Computed values

formula	space group	method	result
Rh2CoGa	Fm-3m	PBEsol	phonon-limited resistivity at 300 K along the best direction 6.33 μΩ cm; mean spin polarisation of a current that phonons alone scatter 95 %; size of the mean spin polarisation of a current that phonons alone scatter 95 %; largest spin polarisation along any direction of a current that phonons alone scatter 95 %
LuCoC2	P4/nmm	PBEsol	phonon-limited resistivity at 300 K along the best direction 12.41 μΩ cm; ratio of the highest to the lowest resistivity by direction 1.68; resistivity at 300 K of a square wire 8 nm wide 30.0 μΩ cm
ordered Hf0.5Zr0.5N	R-3m	PBEsol	phonon-limited resistivity at 300 K along the best direction 12.06 μΩ cm; ratio of the highest to the lowest resistivity by direction 1.18; resistivity at 300 K of a square wire 8 nm wide 20.8 μΩ cm
AlTi2N3	I4/mmm	PBEsol	phonon-limited resistivity at 300 K along the best direction 12.52 μΩ cm; ratio of the highest to the lowest resistivity by direction 5.36; phonon-limited resistivity at 77 K by Ziman's formula 0.92 μΩ cm; rise of the phonon-limited resistivity with temperature at 300 K 0.46 % per K; Drude lifetime of the electrons at 300 K 8.6 fs; plasma energy in PBEsol 5.77 eV
rock-salt hafnium carbide	Fm-3m	PBEsol	phonon-limited resistivity at 300 K along the best direction 13.35 μΩ cm; ratio of the highest to the lowest resistivity by direction 1.00; phonon-limited resistivity at 77 K by Ziman's formula 1.00 μΩ cm; rise of the phonon-limited resistivity with temperature at 300 K 0.51 % per K; Drude lifetime of the electrons at 300 K 29.1 fs; plasma energy in PBEsol 3.55 eV
TiNb2B2	P4/mbm	PBEsol	phonon-limited resistivity at 300 K along the best direction 19.40 μΩ cm; ratio of the highest to the lowest resistivity by direction 1.01; phonon-limited resistivity at 77 K by Ziman's formula 1.46 μΩ cm; rise of the phonon-limited resistivity with temperature at 300 K 0.43 % per K; Drude lifetime of the electrons at 300 K 12.3 fs; plasma energy in PBEsol 4.50 eV
Pd4AuTl2Se2	P4/mmm	r2SCAN	phonon-limited resistivity at 300 K along the best direction 51.57 μΩ cm; ratio of the highest to the lowest resistivity by direction 2.16; phonon-limited resistivity at 77 K by Ziman's formula in r2SCAN 12.91 μΩ cm; rise of the phonon-limited resistivity with temperature at 300 K in r2SCAN 0.346 % per K; Drude lifetime of the electrons at 300 K in r2SCAN 9.5 fs; plasma energy in r2SCAN 2.86 eV
MnP-type RhSb	-	r2SCAN	phonon-limited resistivity at 300 K along the best direction 25.08 μΩ cm; ratio of the highest to the lowest resistivity by direction 1.65; phonon-limited resistivity at 77 K by Ziman's formula in r2SCAN 5.47 μΩ cm; rise of the phonon-limited resistivity with temperature at 300 K in r2SCAN 0.354 % per K; Drude lifetime of the electrons at 300 K in r2SCAN 12.1 fs; plasma energy in r2SCAN 3.58 eV
Ru2GaAl2	I4/mmm	PBEsol	phonon-limited resistivity at 300 K along the best direction 8.03 μΩ cm; ratio of the highest to the lowest resistivity by direction 5.02; phonon-limited resistivity at 77 K by Ziman's formula 1.47 μΩ cm; rise of the phonon-limited resistivity with temperature at 300 K 0.379 % per K; Drude lifetime of the electrons at 300 K 25.7 fs; plasma energy in PBEsol 4.17 eV
B11 TiAg	P4/nmm	r2SCAN	phonon-limited resistivity at 300 K along the best direction 8.84 μΩ cm
TiMoH4	P4/mmm	PBEsol	phonon-limited resistivity at 300 K along the best direction 15.94 μΩ cm; ratio of the highest to the lowest resistivity by direction 1.82; phonon-limited resistivity at 77 K by Ziman's formula 2.19 μΩ cm; rise of the phonon-limited resistivity with temperature at 300 K 0.39 % per K; Drude lifetime of the electrons at 300 K 10.1 fs; plasma energy in PBEsol 5.07 eV
LiPd2Cd	P4/mmm	r2SCAN	phonon-limited resistivity at 300 K along the best direction 3.36 μΩ cm; ratio of the highest to the lowest resistivity by direction 1.38; phonon-limited resistivity at 77 K by Ziman's formula in r2SCAN 0.74 μΩ cm; rise of the phonon-limited resistivity with temperature at 300 K in r2SCAN 0.359 % per K; Drude lifetime of the electrons at 300 K in r2SCAN 27.0 fs; plasma energy in r2SCAN 6.64 eV
Cu3In2Ga	P6/mmm	PBEsol	phonon-limited resistivity at 300 K along the best direction 6.88 μΩ cm; ratio of the highest to the lowest resistivity by direction 1.66; phonon-limited resistivity at 77 K by Ziman's formula 1.73 μΩ cm; rise of the phonon-limited resistivity with temperature at 300 K 0.351 % per K; Drude lifetime of the electrons at 300 K 13.7 fs; plasma energy in PBEsol 6.19 eV
LuYCu2Sn2	P3m1	PBEsol	phonon-limited resistivity at 300 K along the best direction 14.99 μΩ cm; ratio of the highest to the lowest resistivity by direction 3.05; phonon-limited resistivity at 77 K by Ziman's formula 3.34 μΩ cm; rise of the phonon-limited resistivity with temperature at 300 K 0.35 % per K; Drude lifetime of the electrons at 300 K 45.4 fs; plasma energy in PBEsol 2.36 eV
Zr6MoSb2	P-62m	PBEsol	phonon-limited resistivity at 300 K along the best direction 55.38 μΩ cm; ratio of the highest to the lowest resistivity by direction 2.89; phonon-limited resistivity at 77 K by Ziman's formula 16.56 μΩ cm; rise of the phonon-limited resistivity with temperature at 300 K 0.356 % per K; Drude lifetime of the electrons at 300 K 8.1 fs; plasma energy in PBEsol 2.48 eV
Na2LiTl2	I4/mmm	PBEsol	phonon-limited resistivity at 300 K along the best direction 15.32 μΩ cm; ratio of the highest to the lowest resistivity by direction 1.39; phonon-limited resistivity at 77 K by Ziman's formula 3.93 μΩ cm; rise of the phonon-limited resistivity with temperature at 300 K 0.34 % per K; Drude lifetime of the electrons at 300 K 6.1 fs; plasma energy in PBEsol 6.88 eV